Zinc at an interstitial site (Zn_i) in β-Si3N4 (+2 charge state, 1 × 10²⁰ defects per cm³, excluding scattering by free carriers, isotropic average) was studied in HSE06 (partly with r²SCAN force constants) + T-matrix and Boltzmann transport (remark: the same calculation in r2SCAN missed its lab check on dopants that give free carriers; the defect's scattering is probably a little low; this method makes the pure crystal's conductivity far too high; rough, as an atom is too loosely held to be harmonic), where its added lattice thermal resistivity Δ(1/κL) at 300 K equals 2.9 m K/kW. Within r²SCAN+rVV10, a cluster of 4 Cu atoms on Si0.5Ge0.5(100)-2×1 whose dimer atoms are all singly H-terminated (energetically preferred flat adsorption geometry) (remark: the flat form isn't level) is found to have a closest Cu···Cu contact within the cluster of 2.30 Å, a d_min(H_surf) of 1.65 Å, a Bader net charge on the supported cluster (positive = electron-deficient) of -0.13 e, a cluster net spin magnetic moment from Hirshfeld analysis of 0.0 μ_B and a cluster–support adhesion energy, E_adh (gas-phase cluster fixed in the adsorbed geometry as reference, positive for binding) of 4.72 eV. Within HSE06, N on O's site next to a vacancy of La in hexagonal La2O3 [P-3m1] (charge +1, spin 1/2, on the O site with 4 La at a mean 2.39 Å, about C1 symmetry, nucleus: La with 6 O at 2.34 to 2.56 Å and 1 N at 3.26 Å, 3.26 Å from the atom with the most spin) (remark: the isotropic part lacks core polarization) is found to have an isotropic hyperfine constant a_iso of ¹³⁹La of -3.29 MHz and an axial component T of the ¹³⁹La A-tensor (A∥ = a_iso + 2T) of 0.88 MHz. Within r2SCAN, the fcc Cu Σ17(410)[001] STGB with a solute Ti atom (solute swapped for a Cu atom 1.9 Å from the plane of the boundary, one per 0.79 nm² of boundary area) (remark: this method missed its lab check) is found to have a solute segregation energy, referenced to a substitutional site in bulk Cu (negative values favour segregation) of -0.12 eV. Na_i at the I2 fault lying in the (0001) plane in hexagonal ZnO [P63mc] (defect charge of +1) was studied in PBEsol on r²SCAN geometries (remark: not checked against measurements), where its minimum segregation energy over sites in the planar fault, for the side of the polar fault on which the defect has the lower energy, negative if bound to the fault equals 0.738 eV and its minimum segregation energy over sites near the planar fault, for the side of the polar fault on which the defect has the lower energy, negative if bound to the fault equals 0.011 eV. rhombohedral Pt2La3 [R-3] (r²SCAN geometry) was studied in HSE06 + Boltzmann transport with a constant mean free path (remark: the same calculation in r2SCAN missed its lab check; the mean Hall coefficient's sign depends on the scattering that is assumed), where its initial slope dρ_H/dB of the ordinary Hall resistivity for B ∥ a at 295 K (negative if electron-like) equals -4.96 ×10⁻¹⁰ m³/C, its low-field ordinary Hall coeff. (295 K, B ∥ c, n-type negative) equals 0.082 ×10⁻¹⁰ m³/C and its direction-averaged ordinary low-field Hall coefficient RH at 295 K (negative for electrons) equals -3.28 ×10⁻¹⁰ m³/C. Within rev-vdW-DF2, the reaction SiCl2I* → SiCl2* + I* on Si-terminated TiSi(210) (axes b < c < a) (remark: not checked against measurements) is found to have a ΔrE for separately adsorbed species of -0.08 eV. Vacancy-mediated migration of ruthenium in hexagonal TiB2 [P6/mmm] (substitutional on the Ti site, paired with V_Ti) was studied in r2SCAN (remark: not checked against measurements; may not be converged with the cell's size), where its Eb(solute–vacancy), with Eb > 0 for attraction equals 0.75 eV. Within transition-state theory on ωB97M-V//r²SCAN+rVV10, the reaction EtOH → OEt* + H* (by O-H scission; EtOH = ethanol) on a-Al2O3 with a surface OH coverage of 7.2 per nm² (supercell area 1.11 nm², p_gas = 10 Pa) (remark: r2SCAN+rVV10 missed its lab check on sticking probabilities; one patch of a glass that a learned potential made; the slab has a lower form; with estimated vibrations) is found to have a base-10 logarithm of the unimolecular rate constant from the adsorbed state in s⁻¹ at 250 °C of 7.3. fluorine adatom on fluorine-precovered ruthenium (0001) (9.8 × 10¹⁴ preadsorbed atoms/cm²) (cell cross-section 1.02 nm^2) was studied in rev-vdW-DF2 (remark: this method missed its lab check on clean surfaces), where its ΔE_ads (negative for stable adsorption) equals -3.74 eV and its adsorption energy relative to that on the clean surface (positive = destabilized) equals 0.54 eV. Within HSE06-D3//r²SCAN+rVV10, NH2 adsorbed on GaN(0001), with OH on three in four of the top Ga atoms and H2O on the rest (coverage 0.95 per nm², intact) (remark: not checked against measurements; the slab has an unscreened polarization field; the surface is metastable, as it has a lower form) is found to have a binding energy to the surface (negative if bound) of -0.33 eV. Boron on a lattice site next to chromium at an interstitial site (B_Si–Cr_i) in Si-I (charge +1, spin 2, about Cs symmetry, nucleus: Si with 4 Si at 2.35 to 2.45 Å and 1 Cr at 2.50 Å, 2.5 Å from the atom with the most spin) was studied in DD-PBE0 on HSE06 geometries, where its net unpaired spin inside the atomic Voronoi polyhedron equals 0.081 electrons. Within DD-PBE0 on HSE06 geometries, interstitial Ir in alpha-quartz SiO2 [P3221] (charge +1, spin 1, about C2 symmetry, nucleus: O with 2 Si at 1.61 to 1.62 Å, 3.59 Å from the atom with the most spin, mean of 2 alike) is found to have a ¹⁷O isotropic hyperfine coupling constant of -0.60 MHz, a ¹⁷O anisotropic HFCC A_aniso (A∥ = A_iso + 2A_aniso) of -0.30 MHz, an electric quadrupole interaction constant eQV_zz/h of O-17 of -5.43 MHz and a net unpaired spin inside the atomic Voronoi polyhedron of 0.003 electrons. Within LC-ωPBE-D3(BJ)/SMD//B3LYP-D4, the aqueous oxidation of the Si-As bond of SiH2(OH)-AsH2 (a cluster model of arsenic-doped silicon) by H2O2 (3 further explicit waters, etchant at 1 mol/L, multistep oxidation) (remark: this method missed its lab check) is found to have a largest free energy barrier at 25 °C measured from the reactants or any preceding minimum of 113.9 kJ mol⁻¹ and a log10 of the pseudo-first-order Eyring rate constant per bond in s⁻¹ at 25 °C and 1 mol/L etchant of -7.2. Within rev-vdW-DF2//r²SCAN+rVV10, bis(tert-butylimido)bis(dimethylamido)molybdenum adsorbed on model native oxide of Cu: Cu2O(100), bridging OH coverage 5.6 per nm² (simulation cell cross-section 1.43 nm²) (remark: not checked against measurements) is found to have an E_ads of the molecule (negative = bound) of -1.03 eV. the second intermediate in the aqueous cleavage of the P-F bond of [PH(O)2-F]⁻ by acid hydrolysis with H3O⁺ (3 further explicit waters, etchant at 1 mol/L, associative path; at this point: adduct) was studied in ωB97M-V/SMD//B3LYP-D4, where its Wiberg bond index of the P–F bond to the leaving group equals 0.44, its partial charge on the central P from IAO population analysis equals 1.99 e and its intrinsic atomic orbital (IAO) charge of the departing fluorine equals -0.65 e. adsorbed CH3CH2CH2CH2 on Si-terminated tetragonal WSi2(112) was studied in optB88-vdW//rev-vdW-DF2 (remark: the same calculation in rev-vdW-DF2 missed its lab check), where its E_f (vs. CH4(g), H2(g)) equals 1.19 eV. Within r2SCAN, Zr on Hf's site next to a vacancy of O in monoclinic HfO2 [P21/c] (on the O site with 3 Hf neighbours at a mean 2.08 Å, net spin 0 μB at charge +2 and 1 μB at charge +1) (remark: such values missed their lab check) is found to have an E(q = +2, Req of q = +1) − E(q = +2, Req of q = +2) of 1.15 eV, a Huang–Rhys factor S for relaxation in charge state +2 from the geometry of charge state +1 of 36, an effective vibrational energy ħΩ of the charge +2 state along the +2/+1 configuration coordinate of 27 meV, an E(q = +1, Req of q = +2) − E(q = +1, Req of q = +1) of 1.12 eV, a Huang–Rhys factor S for relaxation in charge state +1 from the geometry of charge state +2 of 34 and an effective vibrational energy ħΩ of the charge +1 state along the +2/+1 configuration coordinate of 27 meV. Within dielectric-dependent range-separated hybrid r²SCAN, an adatom of Pd on free-standing monolayer 2H-WSe2 (remark: such values missed their lab check) is found to have a (+/0) CTL above the VBM of -0.03 eV, a (+/0) CTL below the CBM of 2.61 eV and an absolute (+1/0) transition level (vacuum level = 0) of -5.80 eV. An O atom (bonded to 1 In, 1 Ga and 1 Zn; 3.73 Å from the defect) at interstitial H (charge +1; as a hydroxyl; nearest metals Ga at 2.4 Å, Zn at 2.5 Å, Zn at 2.7 Å, Zn at 2.8 Å and Ga at 2.9 Å) in InGaZnO4 in the amorphous state was studied in LAK on r²SCAN geometries (remark: such values missed their lab check; a learned potential made the glass; includes a lasting rearrangement of the glass), where its ¹⁷O quadrupolar coupling constant C_Q equals 5.26 MHz. Within r²SCAN+rVV10, an isolated slab of 6 cation layers cleaved from bulk rutile TiO2 (P42/mnm) along the (101) plane ((2×1) surface cell of 50 Å², 3 H2O adsorbed per side) (remark: not checked against measurements; sensitive to the arrangement of H; the k-mesh can miss a band edge) is found to have an electron affinity (EA) from the bulk conduction band minimum, higher-vacuum-level face of 4.04 eV and an electron affinity (EA) based on the bulk conduction band edge, on the side where the vacuum level is lower of 3.97 eV. Within ωB97X-D3(BJ), the gas-phase protolysis Ru(EtCp)(dmpd) + CH3OH → Ru(CH3O)(EtCp) + Hdmpd (Hdmpd: 2,4-dimethyl-1,3-pentadiene, dmpd: 2,4-dimethylpentadienyl) is found to have a Ru-O distance (new bond, first product) of 1.86 Å, a Mayer bond order of the new Ru-O bond in the first product of 0.78, a Hirshfeld charge of Ru in the first product of 0.34 e, a length of the newly formed H–C bond in the second product of 1.10 Å and a H-C Mayer BO (bond formed, product 2) of 0.96. ScCl3(C2H4)(g) dissociating to ScCl3(g) and C2H4(g) was studied in B2GP-PLYP-D3(BJ)//ωB97X-D3(BJ) (remark: not checked against measurements), where its 0 K bond dissociation energy equals 0.88 eV. NH2* → NH* + H* on Ir(211) was studied in harmonic transition-state theory on r²SCAN+rVV10//rev-vdW-DF2 (remark: the same calculation in rev-vdW-DF2 missed its lab check on barriers), where its log₁₀ of the forward rate constant kf (s⁻¹) at 200 °C equals 0.3, its log₁₀ of the forward rate constant kf (s⁻¹) at 300 °C equals 2.5, its log₁₀ of the forward rate constant kf (s⁻¹) at 400 °C equals 4.1 and its log10 of the reverse rate constant in s⁻¹ at 300 °C, per site at unit coverages equals 1.5. Within transition-state theory on r²SCAN+rVV10 (no better than guessing on published processes), the initial uptake of BCl3 with no inhibitor on Si(100)-(2×1) surface with two Cl per dimer (one on each atom) versus an amorphous SiO2 surface with 4.1 OH sites per nm² (at 10 Pa precursor) (remark: this method missed its lab check on sticking probabilities; first steps on ideal surfaces, not a film's selectivity; one patch of a glass that a learned potential made; the limits are for a further step that takes 1 s or no time; the slab has a lower form; this approach missed its lab check on selectivity) is found to have a lower limit of log₁₀[r_uptake(Cl-terminated Si)/r_uptake(SiO2)] at 400 °C of -29.3, a lower limit of log₁₀[r_uptake(Cl-terminated Si)/r_uptake(SiO2)] at 500 °C of -27.1, a lower limit of log₁₀[r_uptake(Cl-terminated Si)/r_uptake(SiO2)] at 600 °C of -25.4, a log₁₀ of the Cl-terminated Si to SiO2 uptake-rate ratio at 400 °C (upper limit) of -24.9, a log₁₀ of the Cl-terminated Si to SiO2 uptake-rate ratio at 500 °C (upper limit) of -21.8 and a log₁₀ of the Cl-terminated Si to SiO2 uptake-rate ratio at 600 °C (upper limit) of -19.4. hexagonal Al9Ni2Ba [P6/mmm] (r²SCAN geometry) was studied in LAK + Boltzmann transport with a constant mean free path (remark: not checked against measurements), where its transverse orbital magnetoresistance Δρ/ρ at Bλ = 100 T nm (averaged over three axes) equals 2.5 %, its transverse orbital magnetoresistance Δρ/ρ at Bλ = 1000 T nm (averaged over three axes) equals 55 %, its longitudinal orbital magnetoresistance Δρ/ρ at Bℓ = 100 T nm, averaged over three axes equals 1.3 % and its longitudinal orbital magnetoresistance Δρ/ρ at Bℓ = 1000 T nm, averaged over three axes equals 21 %. Within PBE0-D3(BJ)//ωB97X-D3(BJ), the SiI3 + I channel of gas-phase SiI4 dissociation (remark: not checked against measurements) is found to have a 0 K bond dissociation energy of 2.77 eV. Within B2GP-PLYP-D3(BJ)//ωB97X-D3(BJ), the gas-phase dissociative electron attachment e⁻ + InMe2(AsH3) → InMe2⁻ + AsH3 (remark: not checked against measurements) is found to have a 0 K thermochemical limit for the reaction of -1.01 eV. an isolated Pb atom on a single MoS2 layer was studied in r²SCAN+rVV10 (remark: this method missed its lab check on metal adatoms), where its adatom adsorption energy, E_ads = E(slab+atom) − E(slab) − E(atom) equals -1.110 eV. Within transition-state theory on r²SCAN+rVV10, the reaction [C2H3O2]* + MoF6 → F* + [C2H3O2]MoF5* at a full inhibitor layer of acetic acid (bound by AcOH → C2H3O2* + ½ H2; 5.6 per nm²) on pristine (100) surface of TiN (supercell area 1.78 nm², p_gas = 10 Pa) (remark: not checked against measurements; each molecule is taken to wait as the bound ion; from a constrained structure, not a true saddle; the adsorbed precursor is ionized, so this holds only at about one per cell; with estimated vibrations) is found to have a lg(A/s⁻¹) for the forward reaction of the adsorbed reactant, T = 400 °C of 11.8 and a base-10 logarithm of the unimolecular rate constant from the adsorbed state in s⁻¹ at 400 °C of 7.1. ring-C6 adsorbed on Si-terminated NiSi2(111) (ring-C6: a ring of bare carbon atoms) was studied in RPBE//rev-vdW-DF2 (remark: the same calculation in rev-vdW-DF2 missed its lab check; the surface itself rearranges), where its E_f (vs. CH4(g), H2(g)) equals 15.37 eV. Within DLPNO-CCSD(T)/CBS//B3LYP-D4 plus ωB97M-V/SMD solvation, water-induced silicon–oxygen bond rupture in a cluster model of P2O5–SiO2 glass, Si(OH)3-OPO(OH)2, in aqueous media (associative pathway in pure water, 3 extra explicit H2O) (remark: this method missed its lab check) is found to have a Gibbs free energy of association of the separated reactants into the reactant complex at 25 °C of -14.3 kJ mol⁻¹, a free energy of intermediate 1 (adduct) at 25 °C with respect to the separated reactants of 21.6 kJ mol⁻¹, a ΔG‡(TS2, H transfer) measured from the separated reactants at 25 °C of 34.4 kJ mol⁻¹, a G(INT2, adduct) − G(separated reactants) at 25 °C of 26.5 kJ mol⁻¹, a relative Gibbs energy of TS3 (Si-O scission, 25 °C, separated reactants = 0) of 26.6 kJ mol⁻¹ and a relative free energy of the product complex (PC) at 25 °C, with the sum of the isolated reactants set to zero of -11.1 kJ mol⁻¹.